DFT results

compound & space group & system & method & remark & result \\
\hline
clinoenstatite-type magnesium metagermanate & - & point defect P$_\text{O}$ (site 2 of 3), 1 out of 24 & LDA & - & total spin magnetic moment of the cell 1 Bohr magnetons; largest on-site spin moment 0.615 Bohr magnetons \\
Sc$_{3}$In$_{2}$AlN$_{6}$ & P2/m & point defect C$_\text{N}$ (next to 4 In and 2 Sc), 8.33% C doping & LDA & doubtful & total spin magnetic moment of the cell 0.323 Bohr magnetons; largest on-site spin moment 0.084 Bohr magnetons \\
delafossite AgInO2 & R-3m & Au substituting for In, 1 in 7 & PBEsol & - & total spin magnetic moment of the cell 1.926 Bohr magnetons; largest on-site spin moment 0.759 Bohr magnetons \\
gallium antimonide (GaSb) & - & point defect Ta$_\text{Ga}$, 6.25% Ta doping & MS0 & - & total spin magnetic moment of the cell 2 Bohr magnetons; largest on-site spin moment 1.134 Bohr magnetons \\
lead metastannate (PbSnO$_{3}$) & R$\bar{3}$c & point defect In$_\text{Sn}$, 1 out of 6 & PBEsol & - & total spin magnetic moment of the cell 1 Bohr magnetons; largest on-site spin moment 0.114 Bohr magnetons \\
CaAl2O4 & P21/m & Ce substituting for Ca, 1 in 4 & DD-PBE0 & - & total spin magnetic moment of the cell 2 Bohr magnetons; largest on-site spin moment 1.277 Bohr magnetons \\
Co$_{2}$In$_{3}$ & P$\bar{3}$m1 & point defect In$_\text{i}$ (q = 0), supercell of 30 atoms & PBEsol & doubtful & total spin magnetic moment of the cell 0.000 Bohr magnetons \\
Cs$_{2}$MoOCl$_{5}$ & I4mm & point defect N$_\text{O}$, 1 out of 4 & r²SCAN+D3(BJ)-ATM & - & total spin magnetic moment of the cell 3 Bohr magnetons; largest on-site spin moment 0.480 Bohr magnetons \\
TlGeVCl$_{6}$ & P312 & point defect Li$_\text{i}$ (q = 0), supercell of 27 atoms & LC-ωPBE & - & total spin magnetic moment of the cell 7 Bohr magnetons \\
ordered Ba$_{0.25}$Sr$_{0.75}$O & Pm$\bar{3}$m & point defect As$_\text{O}$ (next to 6 Sr), 1 out of 16 & r2SCAN & - & total spin magnetic moment of the cell 1 Bohr magnetons \\
YSeF & P4/nmm & neutral F vacancy, 24-atom cell & r²SCAN+rVV10 & - & total spin magnetic moment of the cell 1 Bohr magnetons; largest on-site spin moment 0.058 Bohr magnetons \\
InAl2N3 & R3 & Sn substituting for Al (site 2 of 2), 1 in 8 & Hartree-Fock & - & total spin magnetic moment of the cell 1 Bohr magnetons; largest on-site spin moment 0.287 Bohr magnetons \\
ordered Cd$_{0.25}$Zn$_{0.75}$O & Pm & point defect Va$_\text{Zn}$ (q = 0) (site 1 of 6), supercell of 32 atoms & r2SCAN & - & total spin magnetic moment of the cell 2 Bohr magnetons; largest on-site spin moment 0.448 Bohr magnetons \\
ordered In$_{0.375}$Ga$_{0.25}$Al$_{0.375}$N & Cmm2 & point defect Va$_\text{Ga}$ (q = 0) (site 1 of 2), supercell of 32 atoms & mBEEF & doubtful: the cell, or its vacuum, may be too small for this result & total spin magnetic moment of the cell 0.999 Bohr magnetons; largest on-site spin moment 0.360 Bohr magnetons \\
alpha-BiI & C2/m & Sn substituting for Bi (site 2 of 4), 6.25% Sn & LDA & doubtful: the moment doesn't fit the electron count, so bands are partly filled on this k-mesh & total spin magnetic moment of the cell 0.571 Bohr magnetons; largest on-site spin moment 0.240 Bohr magnetons \\
gamma-lithium thiophosphate & - & point defect P$_\text{S}$ (q = 0) (site 1 of 3), supercell of 32 atoms & PBEsol+SOC & - & total spin magnetic moment of the cell 0.998 Bohr magnetons; largest on-site spin moment 0.325 Bohr magnetons; magnitude of the largest atomic orbital magnetic moment 0.001 Bohr magnetons \\
2H-MoTe2 & P63/mmc & Ge substituting for Mo, 1 in 8 & PBEsol+SOC & doubtful: the moment doesn't fit the electron count, so bands are partly filled on this k-mesh & total spin magnetic moment of the cell 1.001 Bohr magnetons; largest on-site spin moment 0.252 Bohr magnetons; magnitude of the largest atomic orbital magnetic moment 0.021 Bohr magnetons \\
SnGe$_{5}$Si$_{8}$ & Cm & point defect Va$_\text{Ge}$ (q = 0) (next to 3 Ge and 1 Si), supercell of 42 atoms & PBEsol & doubtful: a label or description may not fit the structure that was computed & total spin magnetic moment of the cell 0.185 Bohr magnetons; largest on-site spin moment 0.031 Bohr magnetons \\
K$_{2}$CdN$_{12}$ & C2/m & point defect Va$_\text{N}$ (q = 0) (site 4 of 6), supercell of 45 atoms & TASK & - & total spin magnetic moment of the cell 1 Bohr magnetons; largest on-site spin moment 0.325 Bohr magnetons \\
K$_{2}$CdSn & Cmcm & point defect Sn$_\text{i}$ (q = 0), supercell of 32 atoms & r2SCAN & - & total spin magnetic moment of the cell 0.000 Bohr magnetons; largest on-site spin moment 0.000 Bohr magnetons \\
molybdenum(VI) oxide-II & P2$_{1}$/m & point defect Si$_\text{Mo}$, 1 out of 8 & r²SCAN+rVV10 & - & total spin magnetic moment of the cell 2 Bohr magnetons; largest on-site spin moment 1.103 Bohr magnetons \\
lanthanum stannate (La$_{2}$Sn$_{2}$O$_{7}$) & Fd$\bar{3}$m & point defect Ti$_\text{La}$, 1 out of 8 & r2SCAN & - & total spin magnetic moment of the cell 1 Bohr magnetons; largest on-site spin moment 0.735 Bohr magnetons \\
NpAsSe & P4/nmm & point defect Va$_\text{As}$ (q = 0), supercell of 24 atoms & HSE06 & doubtful & total spin magnetic moment of the cell 30.6 Bohr magnetons \\
enargite-type copper selenophosphate & - & point defect Mn$_\text{Cu}$ (site 2 of 2), 1 out of 12 & r2SCAN & - & total spin magnetic moment of the cell 4.001 Bohr magnetons; largest on-site spin moment 4.146 Bohr magnetons \\
Pb3Hf2TiO9 & P3m1 & Sb substituting for Hf (site 1 of 2), 1 in 4 & LAK & - & total spin magnetic moment of the cell 1 Bohr magnetons; largest on-site spin moment 0.260 Bohr magnetons \\
polar orthorhombic zirconium dioxide & - & point defect Ag$_\text{Zr}$, 1 out of 8 & mTASK & - & total spin magnetic moment of the cell 0.999 Bohr magnetons; largest on-site spin moment 0.475 Bohr magnetons \\
pyrite-type SiN$_{2}$ & - & point defect Bi$_\text{Si}$, 1 out of 16 & r²SCAN-L & - & total spin magnetic moment of the cell 1 Bohr magnetons; largest on-site spin moment 0.196 Bohr magnetons \\
hexagonal yttrium indium oxide & P6$_{3}$cm & point defect Ta$_\text{Y}$ (site 2 of 2), 1 out of 6 & r2SCAN & doubtful & total spin magnetic moment of the cell 0.252 Bohr magnetons; largest on-site spin moment 0.023 Bohr magnetons \\
cobalt pyroborate (Co$_{2}$B$_{2}$O$_{5}$) & P$\bar{1}$ & point defect F$_\text{O}$ (site 5 of 5), 1 out of 20 & PBEsol & - & total spin magnetic moment of the cell 23 Bohr magnetons; largest on-site spin moment 2.491 Bohr magnetons \\
Ga5Al3P3As5 & P3m1 & neutral Al-on-P antisite (site 2 of 3), 48-atom cell & r2SCAN & doubtful: the moment doesn't fit the electron count, so bands are partly filled on this k-mesh & total spin magnetic moment of the cell 1.75 Bohr magnetons; largest on-site spin moment 0.255 Bohr magnetons \\
ordered In$_{0.25}$Ga$_{0.75}$Te$_{0.75}$Se$_{0.25}$ & P3m1 & point defect Hg$_\text{Ga}$ (site 1 of 3), 1 out of 12 & optB88-vdW & doubtful & total spin magnetic moment of the cell 0.000 Bohr magnetons; largest on-site spin moment 0.000 Bohr magnetons \\
LaMnSbO6 & P312 & neutral O interstitial, 27-atom cell & TASK & - & total spin magnetic moment of the cell 9 Bohr magnetons; largest on-site spin moment 3.070 Bohr magnetons \\